Computed values

Fe4 Si3 Ti1 (P4/mmm, No. 123) was studied in HSE06 hybrid DFT, where its elastic constant C33 equals 554.2 GPa, its elastic constant C44 equals 169.1 GPa, its Poisson's ratio (Hill average) equals 0.228, its longitudinal speed of sound in a polycrystal equals 8.648 km/s, its transverse speed of sound in a polycrystal equals 5.135 km/s and its elastic Debye temperature equals 772.7 K.

Within r2SCAN meta-GGA, I6 Pb2 V1 (C2/m, No. 12) is found to have a net magnetic moment of 0.3 μB/atom.

Ge7 Pd5 (I4mm, No. 107) was studied in SevenNet-l3i5 (machine-learned potential), where its shear modulus (Hill average) equals 17.25 GPa, its Young's modulus (Hill average) equals 49.18 GPa, its elastic constant C11 equals 145.0 GPa, its elastic constant C12 equals 102.1 GPa, its elastic constant C13 equals 96.55 GPa and its elastic constant C33 equals 120.7 GPa.

Cl6 Cu2 Sn1 (R-3, No. 148) was studied in r2SCAN meta-GGA (remark: doubtful: it includes the strain energy of another functional's geometry), where its formation energy equals -0.9 eV/atom.

Cd1 Li1 Sb1 (P63mc, No. 186) was studied in PET-OMat-S (machine-learned potential) (remark: without LO-TO splitting), where its highest zone-center phonon frequency equals 219 cm-1.

Cd4 Mg2 S1 Se4 Te1 (C2/m, No. 12) was studied in DFT-LDA (remark: doubtful: it includes the strain energy of another functional's geometry), where its formation energy equals -0.7 eV/atom.

Within DFT (PBEsol), Br6 Na2 Sn1 Sr1 (R3, No. 146) (remark: without LO-TO splitting) is found to have a highest zone-center phonon frequency of 157 cm-1.

Within DFT (PBEsol), Co1 Ga1 Mn1 (I4mm, No. 107) is found to have a bulk modulus of 112 GPa.

Within DFT (PBEsol), Au2 Pt1 Zn1 (P4mm, No. 99) is found to have a lowest optical phonon at the zone centre (negative if imaginary) of 59.61 cm⁻¹, a resistivity from phonons at 300 K (in the basal plane) of 4.897 μΩ cm, a resistivity from phonons at 300 K (along c) of 4.596 μΩ cm, an electron-phonon coupling constant λ of 0.215 and an electrons' mean free path at 300 K of 22.08 nm.

Within DFT (PBEsol), C2 Cr1 N4 Nb4 V1 (Cm, No. 8) is found to have a bulk modulus of 322 GPa.

Sb2 Se3 (P-3m1, No. 164) was studied in rev-vdW-DF2, where its formation energy equals -0.2 eV/atom. Measurements on Sb2 Se3 (Pnma) find a formation enthalpy of -30.5 kcal/mol (298 K, high-temperature calorimetry).

Within HSE06+D3(BJ), LaBr2 (R3m) (+2.4% biaxial strain in the (0001) plane, other dimensions held) is found to have a calculated band gap of 0.0 eV.